Relaxed structures from a DFT study of these cases:
- a Si dangling bond (backed by two O and one Si) with added S near the interface of SiO2 on Si(001) (model 2)
- a Si dangling bond (backed by two O and one Si) near the interface of SiO2 on Si(001) (model 2)

They can include metastable forms and reference structures, such as a clean host or a free molecule. Learned potentials proposed many of the starting structures, and made any amorphous part.

A periodic cell (H5O84SSi167, net moment 1 μB), relaxed in r2SCAN:
257
Lattice="12.1738 0 0 0 12.1738 0 0.0833 -0.0539 29.9199" pbc="T T T"
H 12.136 8.182 0.059
Si 9.069 6.933 0.204
Si 7.007 10.728 0.552
Si 4.106 5.257 0.677
O 7.86 7.92 0.674
Si 0.937 0.388 0.799
O 8.617 5.561 0.935
Si 10.056 2.997 1.112
O 3.911 6.816 1.066
Si 11.172 7.746 1.085
O 2.056 11.418 1.144
H 3.523 1.227 1.174
Si 4.91 1.756 1.242
Si 0.016 4.083 1.232
Si 10.91 11.628 1.256
O 3.014 9.111 1.891
Si 7.329 8.833 1.951
Si 6.157 0.051 2.223
Si 8.745 4.59 2.249
Si 1.145 2.323 2.287
Si 4.749 3.767 2.374
Si 3.566 7.661 2.421
Si 9.939 1.136 2.493
Si 12.07 6.067 2.462
Si 11.01 9.646 2.467
Si 2.529 10.571 2.461
Si 6.75 4.281 3.541
Si 5.608 8.009 3.52
Si 7.947 0.659 3.641
Si 9.05 9.19 3.627
Si 4.366 11.507 3.625
Si 2.966 3.012 3.677
Si 1.815 6.687 3.7
Si 10.292 5.465 3.827
Si 0.652 10.227 3.831
Si 11.668 1.81 3.877
Si 6.156 6.138 4.903
Si 3.699 1.181 4.979
Si 7.335 2.485 4.987
Si 2.417 4.854 5.046
Si 4.965 9.73 5.023
Si 8.517 10.998 5.026
Si 9.666 7.358 5.052
Si 0.073 12.112 5.138
Si 11 3.662 5.158
Si 1.252 8.442 5.173
Si 5.518 1.844 6.347
Si 4.319 5.496 6.306
Si 1.92 0.584 6.422
Si 9.136 3.046 6.424
Si 7.883 6.719 6.411
Si 11.53 7.903 6.439
Si 3.135 9.114 6.41
Si 6.728 10.378 6.414
Si 10.36 11.55 6.414
Si 0.645 4.295 6.482
Si 6.126 0.035 7.747
Si 4.931 3.68 7.705
Si 3.721 7.291 7.745
Si 9.761 1.21 7.766
Si 1.287 2.432 7.767
Si 8.536 4.89 7.766
Si 12.18 6.111 7.825
Si 7.308 8.551 7.772
Si 10.972 9.741 7.793
Si 2.527 10.95 7.78
Si 7.944 0.611 9.129
Si 11.61 1.825 9.1
Si 3.125 3.059 9.096
Si 6.727 4.274 9.13
Si 1.883 6.734 9.12
Si 5.501 7.937 9.142
Si 9.13 9.148 9.132
Si 0.669 10.356 9.109
Si 4.331 11.606 9.143
Si 10.349 5.494 9.157
Si 2.529 4.89 10.438
Si 0.068 0.01 10.467
Si 3.722 1.258 10.51
Si 7.324 2.425 10.485
Si 10.972 3.638 10.466
Si 6.151 6.125 10.488
Si 9.745 7.348 10.495
Si 1.294 8.562 10.502
Si 4.912 9.781 10.501
Si 8.553 10.972 10.507
Si 0.684 4.256 11.726
Si 1.891 0.602 11.847
Si 9.139 3.027 11.839
Si 4.341 5.504 11.837
Si 11.586 7.993 11.804
Si 10.417 11.589 11.825
Si 5.53 1.858 11.914
Si 7.943 6.759 11.89
Si 3.109 9.197 11.896
Si 6.722 10.384 11.873
Si 0.052 6.101 12.998
Si 1.279 2.462 13.123
Si 9.763 1.2 13.202
Si 8.52 4.871 13.169
Si 3.791 7.346 13.183
Si 11.069 9.824 13.237
Si 6.065 -0.011 13.273
Si 4.982 3.734 13.263
Si 7.381 8.619 13.271
Si 2.474 10.995 13.321
Si 10.446 5.428 14.342
Si 1.832 6.79 14.308
Si 11.635 1.857 14.476
Si 3.105 3.05 14.48
Si 7.921 0.567 14.567
Si 9.255 9.288 14.6
Si 6.785 4.348 14.721
Si 5.574 7.95 14.657
Si 0.649 10.43 14.735
Si 4.278 11.55 14.745
Si 2.381 4.962 15.592
Si 9.797 7.249 15.611
Si 10.963 3.65 15.813
Si 7.41 2.42 15.902
Si 1.273 8.44 15.897
Si 12.184 0.198 16.034
Si 3.673 1.319 15.97
Si 6.711 6.376 16.058
O 8.323 6.724 16.104
Si 4.865 9.646 16.13
Si 8.557 11.046 16.097
Si 3.911 6.029 16.921
Si 0.569 4.55 17.001
Si 11.664 7.424 17.048
Si 5.559 1.968 17.239
Si 9.348 2.625 17.219
Si 10.137 0.291 17.27
Si 3.218 8.275 17.298
Si 1.809 0.994 17.368
Si 6.803 10.046 17.437
O 12.194 5.98 17.63
O 6.523 6.708 17.704
O 5.319 3.363 18.049
O 5.912 0.822 18.336
H 2.172 12.05 18.276
O 11.374 8.329 18.362
Si 7.247 7.948 18.519
Si 1.49 3.095 18.553
Si 4.29 4.485 18.604
O 9.096 3.415 18.663
O 8.84 7.702 18.868
O 2.952 8.415 18.919
O 2.931 3.698 19.073
Si 6.005 11.546 19.052
O 9.704 10.127 19.22
Si 10.124 8.583 19.342
Si 10.419 11.572 19.413
O 4.517 11.211 19.623
O 0.493 3.011 19.831
O 5.029 5.166 19.866
O 11.993 11.494 19.853
Si 8.849 3.208 20.259
O 7.037 11.64 20.303
S 6.268 8.159 20.396
O 7.873 1.94 20.461
Si 2.761 8.217 20.522
O 9.628 0.053 20.669
O 1.198 7.954 20.828
O 10.677 8.355 20.833
O 2.281 12.046 20.762
Si 5.176 6.392 20.896
Si 8.094 0.443 21.035
O 10.283 2.907 20.951
O 8.117 4.454 21.018
Si 3.614 11.124 20.962
O 3.672 6.997 21.14
Si 0.702 11.985 21.137
Si 11.867 2.714 21.197
O 3.184 9.595 21.244
Si 11.973 7.789 21.622
O 0.122 1.226 21.652
O 11.671 6.212 21.76
O 5.994 5.711 22.131
O 4.499 11.626 22.213
O 0.588 10.914 22.316
O 0.096 3.721 22.383
Si 7.205 4.644 22.367
H 7.915 0.364 22.487
O 6.598 3.193 22.788
Si 11.945 5.186 22.964
O 12.031 8.551 23.062
Si 12.11 10.104 23.531
O 8.117 5.15 23.614
O 1.054 5.749 23.747
O 4.864 1.468 23.797
O 10.634 10.717 23.797
Si 4.506 12.072 23.761
O 10.708 5.216 23.985
Si 6.035 2.509 24.145
O 3.036 11.77 24.367
Si 9.326 4.72 24.61
O 5.614 11.304 24.634
O 9.421 3.102 24.713
O 0.891 10.283 24.84
O 8.132 10.595 24.768
O 7.22 1.733 24.95
O 3.179 5.184 25.002
O 5.562 6.299 24.994
O 6.264 8.815 24.98
Si 9.651 11.043 25.038
O 5.412 3.683 25.053
Si 1.598 5.379 25.205
O 9.596 0.48 25.272
Si 6.66 10.332 25.359
Si 8.753 1.85 25.482
Si 4.684 5.039 25.495
Si 2.292 10.842 25.455
O 0.923 3.962 25.655
Si 5.998 7.545 25.921
O 3.251 9.614 25.894
O 9.153 5.405 26.072
O 1.256 6.614 26.201
O 10.231 10.114 26.229
O 2.878 2.388 26.517
O 0.408 1.532 26.828
Si 1.357 2.87 26.779
O 7.342 7.207 26.751
O 2.045 11.67 26.818
O 4.814 7.852 26.981
O 6.625 10.498 26.99
O 8.756 2.216 27.052
H 3.6 2.579 27.126
O 4.666 5.083 27.114
Si 8.243 5.978 27.281
Si 3.684 8.946 27.314
O 11.972 8.474 27.504
Si 0.848 0.183 27.648
Si 1.046 7.403 27.601
Si 11.067 9.836 27.573
O 7.263 4.767 27.753
O 11.925 11.188 27.841
O 2.378 8.26 27.976
O 5.402 2.869 28.083
Si 5.73 4.463 28.146
O 1.197 3.632 28.18
O 5.474 0.257 28.289
O 4.37 10.027 28.323
Si 5.793 10.829 28.369
O 9.261 0.132 28.516
O 9.13 6.547 28.52
Si 8.855 1.701 28.563
O 0.857 6.229 28.72
O 9.958 9.753 28.777
O 1.271 0.676 29.138
Si 5.838 1.64 29.058
O 7.431 1.793 29.317
Si 1.294 4.761 29.31
O 9.855 2.632 29.425
O 5.468 5.102 29.598
Si 9.368 11.071 29.6
O 2.856 4.758 29.793

A periodic cell (H5O84SSi167, charge -1), relaxed in r2SCAN:
257
Lattice="12.1738 0 0 0 12.1738 0 0.0833 -0.0539 29.9199" pbc="T T T"
H 12.133 8.178 0.054
Si 9.07 6.938 0.198
Si 7.01 10.732 0.539
Si 4.11 5.257 0.675
O 7.86 7.924 0.67
Si 0.937 0.392 0.8
O 8.616 5.564 0.925
Si 10.055 3 1.105
O 3.904 6.814 1.063
Si 11.169 7.75 1.084
O 2.054 11.421 1.145
H 3.522 1.233 1.155
Si 4.91 1.757 1.236
Si 0.017 4.089 1.226
Si 10.91 11.632 1.255
Si 7.326 8.838 1.946
O 3.009 9.112 1.887
Si 6.153 0.05 2.218
Si 8.742 4.593 2.24
Si 1.141 2.328 2.286
Si 4.746 3.765 2.373
Si 3.561 7.662 2.418
Si 9.932 1.14 2.488
Si 12.065 6.069 2.461
Si 11.006 9.649 2.466
Si 2.526 10.572 2.462
Si 6.747 4.283 3.538
Si 5.604 8.012 3.517
Si 7.939 0.663 3.639
Si 9.044 9.195 3.625
Si 4.362 11.508 3.624
Si 2.962 3.013 3.677
Si 1.81 6.69 3.697
Si 10.284 5.468 3.823
Si 0.648 10.23 3.831
Si 11.661 1.814 3.874
Si 6.15 6.14 4.901
Si 3.691 1.181 4.981
Si 7.323 2.487 4.99
Si 2.411 4.857 5.043
Si 9.657 7.36 5.049
Si 4.959 9.731 5.024
Si 8.509 11.003 5.027
Si 0.066 12.116 5.137
Si 10.989 3.664 5.155
Si 1.244 8.443 5.171
Si 4.312 5.497 6.306
Si 1.911 0.585 6.425
Si 5.504 1.848 6.355
Si 9.127 3.048 6.426
Si 7.875 6.721 6.411
Si 11.521 7.905 6.436
Si 3.126 9.112 6.409
Si 6.721 10.382 6.417
Si 10.352 11.556 6.415
Si 0.636 4.299 6.474
Si 4.91 3.684 7.716
Si 3.711 7.29 7.746
Si 6.117 0.039 7.754
Si 9.752 1.215 7.772
Si 1.275 2.44 7.762
Si 8.524 4.891 7.768
Si 12.168 6.111 7.819
Si 7.3 8.552 7.775
Si 10.96 9.744 7.79
Si 2.515 10.945 7.78
Si 7.937 0.615 9.139
Si 11.604 1.842 9.102
Si 3.096 3.068 9.11
Si 6.714 4.274 9.133
Si 1.869 6.732 9.117
Si 5.491 7.936 9.143
Si 9.124 9.15 9.134
Si 0.654 10.355 9.11
Si 4.32 11.598 9.144
Si 10.341 5.496 9.155
Si 0.063 0.024 10.456
Si 3.701 1.251 10.501
Si 7.316 2.431 10.496
Si 10.959 3.65 10.48
Si 2.485 4.899 10.461
Si 6.134 6.12 10.489
Si 9.739 7.347 10.494
Si 1.276 8.554 10.498
Si 4.906 9.776 10.509
Si 8.543 10.971 10.514
Si 0.637 4.29 11.783
Si 4.317 5.498 11.833
Si 11.576 7.987 11.813
Si 10.414 11.617 11.809
Si 1.878 0.603 11.851
Si 5.51 1.832 11.899
Si 9.127 3.052 11.858
Si 7.933 6.759 11.879
Si 3.089 9.188 11.887
Si 6.722 10.363 11.891
Si 1.259 2.464 13.132
Si 12.149 6.124 13.098
Si 9.745 1.215 13.202
Si 4.953 3.7 13.233
Si 8.498 4.899 13.193
Si 3.772 7.342 13.177
Si 11.091 9.854 13.197
Si 6.056 -0.024 13.277
Si 7.401 8.596 13.287
Si 2.478 10.989 13.318
Si 1.827 6.78 14.341
Si 11.609 1.872 14.482
Si 3.096 3.027 14.485
Si 10.329 5.504 14.487
Si 7.907 0.578 14.568
Si 5.586 7.911 14.629
Si 9.296 9.328 14.553
Si 6.747 4.327 14.676
Si 0.659 10.421 14.727
Si 4.286 11.498 14.757
Si 2.33 4.915 15.607
Si 10.903 3.65 15.839
Si 9.887 7.43 15.76
Si 7.369 2.426 15.906
Si 1.375 8.467 15.923
Si 12.159 0.187 16.012
Si 3.659 1.273 15.961
Si 5.977 6.086 16.1
Si 4.921 9.585 16.142
Si 8.534 11.038 16.065
O 8.505 7.375 16.595
Si 0.532 4.519 17
Si 3.854 5.915 17
Si 11.809 7.474 17.1
Si 10.115 0.258 17.246
Si 5.538 1.895 17.247
Si 9.317 2.581 17.226
Si 1.784 0.954 17.345
Si 3.282 8.229 17.341
Si 6.886 9.898 17.425
O 0.078 5.979 17.631
O 6.653 6.367 17.592
Si 7.639 7.655 18.034
O 5.23 3.222 18.138
O 5.989 0.686 18.232
H 2.139 12.002 18.246
Si 1.427 3.032 18.544
O 11.508 8.311 18.457
O 9.108 3.337 18.693
Si 4.221 4.37 18.698
O 2.912 8.437 18.931
O 8.986 7.566 19.037
Si 6.045 11.425 19.007
O 2.844 3.599 19.147
O 9.757 10.07 19.176
Si 10.212 8.539 19.401
Si 10.425 11.531 19.383
O 4.533 11.198 19.586
O 0.38 2.914 19.78
O 12.001 11.504 19.837
S 6.243 8.018 19.93
O 4.959 5.024 19.967
Si 8.839 3.145 20.284
O 7.042 11.576 20.283
O 7.844 1.89 20.492
Si 2.826 8.214 20.541
O 9.623 0.007 20.637
O 2.294 12.028 20.74
Si 5.249 6.401 20.785
O 1.276 7.94 20.917
O 10.777 8.45 20.909
Si 3.645 11.123 20.931
Si 8.088 0.378 21.018
O 10.247 2.823 21.02
O 8.146 4.421 21.013
O 3.748 7.007 21.13
Si 0.717 11.964 21.123
Si 11.841 2.661 21.199
O 3.241 9.601 21.259
O 0.148 1.196 21.687
Si 12.039 7.806 21.678
O 11.68 6.234 21.773
O 6.091 5.8 22.07
O 4.516 11.669 22.181
O 0.103 3.718 22.333
Si 7.231 4.686 22.341
O 0.605 10.876 22.293
H 7.923 0.278 22.472
O 6.585 3.256 22.792
Si 11.966 5.174 22.941
O 12.09 8.535 23.143
Si 12.139 10.106 23.538
O 8.157 5.16 23.602
O 1.089 5.713 23.724
Si 4.53 12.094 23.729
O 4.883 1.49 23.79
O 10.66 10.722 23.796
O 10.752 5.199 23.993
Si 6.05 2.536 24.133
O 3.066 11.794 24.359
Si 9.354 4.723 24.599
O 5.637 11.314 24.599
O 9.449 3.106 24.72
O 0.909 10.337 24.85
O 8.152 10.598 24.764
O 7.24 1.746 24.921
O 3.193 5.175 25.024
O 5.576 6.299 24.985
O 6.281 8.822 24.967
Si 9.671 11.049 25.029
O 5.429 3.679 25.087
Si 1.609 5.367 25.193
O 9.611 0.485 25.27
Si 6.673 10.342 25.335
Si 2.322 10.872 25.448
Si 8.765 1.855 25.469
Si 4.702 5.042 25.502
O 0.934 3.953 25.653
Si 6.015 7.55 25.902
O 3.273 9.633 25.879
O 9.173 5.408 26.066
O 1.251 6.605 26.183
O 10.247 10.123 26.226
O 2.887 2.383 26.538
O 7.356 7.209 26.738
O 0.42 1.527 26.827
Si 1.364 2.868 26.781
O 2.082 11.687 26.824
O 8.749 2.212 27.045
O 4.832 7.862 26.963
O 6.625 10.515 26.969
H 3.615 2.605 27.128
O 4.69 5.104 27.123
Si 8.261 5.984 27.27
Si 3.699 8.953 27.293
O 11.982 8.47 27.496
Si 0.871 0.183 27.647
Si 1.057 7.4 27.581
Si 11.084 9.838 27.566
O 7.284 4.777 27.761
O 11.956 11.18 27.839
O 2.391 8.259 27.946
O 5.419 2.881 28.086
O 1.188 3.632 28.181
Si 5.75 4.475 28.151
O 5.474 0.266 28.282
O 4.378 10.029 28.314
Si 5.798 10.837 28.352
O 9.275 0.134 28.509
O 9.141 6.56 28.513
Si 8.859 1.7 28.554
O 0.876 6.234 28.711
O 9.975 9.757 28.771
O 1.278 0.681 29.14
Si 5.845 1.645 29.055
O 7.439 1.784 29.317
Si 1.302 4.765 29.306
O 9.856 2.635 29.417
O 5.481 5.107 29.606
Si 9.377 11.072 29.593
O 2.866 4.752 29.782

A periodic cell (H5O84SSi167, charge -1), relaxed in r2SCAN:
257
Lattice="12.1738 0 0 0 12.1738 0 0.0833 -0.0539 29.9199" pbc="T T T"
H 12.134 8.181 0.056
Si 9.08 6.946 0.2
Si 7.035 10.742 0.527
Si 4.115 5.241 0.656
O 7.861 7.928 0.656
Si 0.943 0.402 0.809
O 8.618 5.571 0.92
H 3.538 1.228 1.11
Si 10.07 3.004 1.091
O 3.861 6.79 1.05
Si 11.173 7.753 1.088
O 2.053 11.417 1.139
Si 4.924 1.756 1.213
Si 0.033 4.094 1.22
Si 10.918 11.638 1.254
Si 7.323 8.839 1.931
O 2.991 9.094 1.88
Si 6.156 0.046 2.204
Si 8.742 4.588 2.226
Si 1.142 2.329 2.292
Si 4.745 3.755 2.362
Si 3.545 7.643 2.408
Si 9.929 1.144 2.479
Si 12.061 6.066 2.461
Si 11.001 9.652 2.463
Si 2.52 10.559 2.451
Si 6.745 4.271 3.528
Si 5.593 7.996 3.497
Si 7.936 0.657 3.63
Si 9.037 9.185 3.615
Si 4.361 11.493 3.609
Si 2.965 3.002 3.674
Si 1.802 6.673 3.702
Si 10.279 5.456 3.817
Si 0.643 10.219 3.825
Si 11.655 1.808 3.871
Si 6.134 6.123 4.891
Si 3.684 1.16 4.971
Si 7.314 2.474 4.984
Si 2.397 4.834 5.047
Si 9.643 7.347 5.04
Si 4.944 9.709 5.01
Si 8.497 10.99 5.013
Si 0.055 12.103 5.127
Si 10.977 3.652 5.153
Si 1.228 8.427 5.166
Si 5.493 1.827 6.346
Si 4.296 5.477 6.305
Si 1.901 0.56 6.415
Si 9.117 3.031 6.421
Si 7.859 6.702 6.399
Si 11.505 7.885 6.429
Si 3.109 9.091 6.4
Si 6.709 10.357 6.4
Si 10.34 11.536 6.399
Si 0.622 4.267 6.482
Si 6.101 0.009 7.736
Si 4.887 3.656 7.713
Si 3.685 7.27 7.744
Si 9.742 1.19 7.758
Si 1.255 2.396 7.768
Si 8.503 4.871 7.759
Si 12.146 6.086 7.814
Si 7.284 8.529 7.765
Si 10.942 9.725 7.778
Si 2.489 10.917 7.773
Si 7.925 0.581 9.11
Si 11.588 1.774 9.115
Si 3.073 3.036 9.113
Si 6.692 4.248 9.123
Si 10.32 5.46 9.149
Si 1.836 6.713 9.118
Si 5.469 7.917 9.131
Si 9.112 9.119 9.123
Si 0.625 10.33 9.112
Si 4.298 11.569 9.12
Si 3.672 1.202 10.491
Si 7.291 2.388 10.465
Si 10.941 3.597 10.456
Si 2.446 4.873 10.453
Si 6.106 6.099 10.473
Si 9.73 7.316 10.488
Si 1.229 8.533 10.506
Si 4.877 9.756 10.494
Si 8.529 10.944 10.492
Si 12.198 12.13 10.509
Si 9.12 2.958 11.814
Si 0.598 4.25 11.775
Si 4.279 5.485 11.812
Si 6.701 10.368 11.85
Si 1.863 0.562 11.873
Si 5.488 1.788 11.867
Si 7.915 6.733 11.851
Si 11.547 7.939 11.854
Si 3.047 9.185 11.867
Si 10.366 11.501 11.873
Si 1.239 2.442 13.124
Si 8.506 4.827 13.087
Si 12.128 6.067 13.125
Si 3.698 7.336 13.143
Si 9.707 1.131 13.214
Si 4.905 3.658 13.168
Si 7.357 8.599 13.228
Si 10.976 9.718 13.328
Si 6.039 12.129 13.272
Si 2.438 10.943 13.352
Si 11.597 1.791 14.447
Si 1.808 6.735 14.372
Si 3.066 3.051 14.475
Si 6.743 4.271 14.519
Si 10.277 5.429 14.461
Si 5.521 7.967 14.521
Si 7.876 0.508 14.615
Si 9.134 9.174 14.72
Si 0.601 10.343 14.763
Si 4.274 11.492 14.757
Si 2.548 4.985 15.693
Si 7.404 2.453 15.845
Si 10.971 3.599 15.772
Si 6.356 6.2 15.816
Si 3.645 1.297 15.92
Si 9.41 7.113 15.875
Si 12.136 0.137 16.016
Si 1.171 8.344 15.964
Si 4.901 9.575 16.145
Si 8.45 10.968 16.195
O 7.882 6.626 16.407
Si 0.609 4.485 16.947
Si 4.236 6.019 17.042
Si 5.544 1.985 17.148
Si 11.497 7.296 17.129
Si 9.355 2.61 17.193
Si 10.087 0.266 17.253
Si 1.791 0.904 17.321
Si 3.23 8.226 17.279
O 12.126 5.855 17.6
Si 6.773 9.863 17.642
O 5.96 0.749 18.085
O 5.326 3.293 18.092
H 2.176 11.949 18.206
Si 1.462 2.984 18.493
O 11.362 8.126 18.506
O 9.177 3.408 18.643
Si 4.285 4.375 18.709
O 2.99 8.549 18.872
O 2.896 3.579 19.004
Si 5.998 11.579 18.985
O 9.894 10.157 19.187
O 8.873 7.772 19.327
O 6.32 6.931 19.405
Si 10.471 11.646 19.415
Si 7.294 8.278 19.543
Si 10.228 8.626 19.538
O 4.498 11.397 19.589
O 0.498 2.899 19.792
O 12.047 11.673 19.86
O 4.854 4.896 20.119
Si 8.944 3.268 20.249
O 7.027 11.886 20.178
O 7.93 2.058 20.519
Si 2.959 8.321 20.481
Si 5.41 6.342 20.635
O 9.638 0.103 20.653
O 2.321 0.019 20.787
O 4.071 7.23 20.924
O 1.458 7.893 20.924
Si 8.108 0.526 21.011
O 10.352 2.939 20.969
O 8.291 4.555 20.99
O 10.981 8.63 20.962
Si 3.657 11.261 20.951
Si 11.927 2.743 21.207
O 3.231 9.732 21.206
Si 0.752 12.087 21.168
S 6.937 9.14 21.319
Si 12.21 7.886 21.696
O 0.164 1.29 21.78
O 11.746 6.34 21.787
O 6.262 5.92 21.961
O 4.536 11.747 22.209
O 0.194 3.829 22.305
Si 7.356 4.785 22.31
O 0.664 10.957 22.294
H 7.909 0.389 22.455
O 6.66 3.375 22.758
Si 12.041 5.267 22.94
O 0.129 8.598 23.165
Si 12.236 10.171 23.549
O 8.251 5.226 23.6
Si 4.602 0.006 23.749
O 1.169 5.786 23.727
O 4.979 1.572 23.763
O 10.731 10.723 23.791
O 10.836 5.269 24.002
Si 6.147 2.62 24.092
O 3.15 11.91 24.422
Si 9.441 4.778 24.602
O 5.71 11.39 24.608
O 9.556 3.161 24.72
O 8.218 10.648 24.772
O 7.343 1.818 24.856
O 0.98 10.454 24.866
O 3.259 5.188 25.015
O 5.624 6.349 24.955
O 6.333 8.876 24.959
Si 9.742 11.082 25.014
O 5.527 3.735 25.08
O 9.698 0.525 25.233
Si 1.677 5.387 25.188
Si 6.735 10.391 25.325
Si 8.856 1.897 25.437
Si 4.772 5.085 25.487
Si 2.399 10.956 25.477
O 1 3.961 25.609
Si 6.067 7.596 25.878
O 3.333 9.692 25.873
O 9.236 5.443 26.075
O 1.311 6.599 26.207
O 10.314 10.166 26.222
O 2.921 2.415 26.606
O 7.401 7.235 26.72
O 0.463 1.541 26.814
Si 1.388 2.896 26.773
O 4.879 7.897 26.939
O 2.154 11.725 26.879
O 8.803 2.225 27.02
O 6.679 10.547 26.964
O 4.752 5.148 27.108
H 3.647 2.696 27.173
Si 8.304 6.015 27.264
Si 3.75 8.988 27.278
O 12.035 8.491 27.493
Si 1.112 7.423 27.587
Si 11.139 9.861 27.563
Si 0.915 0.214 27.663
O 7.331 4.808 27.766
O 2.444 8.291 27.93
O 12.011 11.199 27.855
O 5.454 2.916 28.078
O 1.129 3.688 28.145
Si 5.794 4.508 28.146
O 5.509 0.292 28.264
O 4.429 10.051 28.312
Si 5.843 10.866 28.338
O 9.299 0.141 28.493
Si 8.895 1.71 28.53
O 9.175 6.587 28.515
O 0.935 6.278 28.741
O 10.017 9.771 28.76
Si 5.879 1.67 29.036
O 1.284 0.731 29.16
O 7.474 1.808 29.292
Si 1.318 4.781 29.296
O 9.893 2.637 29.402
O 5.503 5.127 29.605
Si 9.404 11.081 29.577
O 2.893 4.705 29.738
